First-principles data

Ba3Sb2O7 (I4/mmm); HSE; calculated band gap with SOC: 0.00 eV
Sr3YbRhO6 (R-3c); r²SCAN shifted to the HSE06 gap; RI at 589 nm (polarization ⊥ c): 1.94; c-axis refractive index at 589 nm: 2.22
Ag3SnSb (P21/m); r²SCAN; electron occupation of the 4d subshell per silver atom: 9.8; band center ε_4d − EF of occupied Ag states: -5.19 eV; electron occupation of the 5s subshell per tin atom: 1.7; band center ε_5s − EF of occupied Sn states: -7.22 eV; electron occupation of the 5p subshell per tin atom: 2.9; band center ε_5p − EF of occupied Sn states: -3.37 eV
Zr4Ta3 (I4/mmm); r²SCAN; average Bader volume of Zr: 19.2 Å^3; average Bader volume of Ta: 23.0 Å^3